Simulation summary

YRu2B2 [Fddd]; DFT-r2SCAN; total magnetic moment per atom: 0.00 μ_B/atom
NiMnBr4 [P21212]; r2SCAN+U+rVV10; largest altermagnetic splitting between spin-up and spin-down bands: 0.35 eV; average altermagnetic (AM) splitting of opposite-spin bands: 0.049 eV; stabilization energy of the best altermagnetic state over the best non-altermagnetic state: 4.2 meV per magnetic atom
NiCs2As2 [Cmcm], temperature: 300, doping: 20; r2SCAN with spin-orbit coupling; electron m*_cond at n = 10²⁰ cm⁻³ and 300 K: 0.90 m_e; maximum n-type power factor at 300 K (τ = 10 fs): 14.3 μW/(cm K²); doping-optimised n-type power factor along the most favourable axis at 300 K for a 10 fs scattering time: 28.3 μW/(cm K²); hole m*_cond at p = 10²⁰ cm⁻³ and 300 K: 4.01 m_e; peak thermoelectric power factor (PF) for holes at 300 K with a constant relaxation time of 10 fs: 8.8 μW/(cm K²); doping-optimized p-type power factor along the most favorable axis at 300 K for a 10 fs scattering time: 26.2 μW/(cm K²)
Be3H4ClF [P1]; DFT-r2SCAN; D_calc: 1.35 g cm⁻³; energy relative to the most stable decomposition products: 32 meV per atom; crystal binding energy relative to isolated atoms: 3.43 eV/atom